amorphous InZnO_x (In/Zn = 1/2), O atom (bonded to 4 Zn; 2.91 Å from the defect) at interstitial H (charge +1; as a hydroxyl; nearest metals Zn at 2.5 Å, Zn at 2.6 Å, Zn at 2.6 Å, Zn at 2.7 Å and Zn at 2.9 Å) by HSE06 on r2SCAN geometries (remark: such values missed their lab check; a learned potential made the glass) → ¹⁷O quadrupole coupling constant (C_Q) -3.76 MHz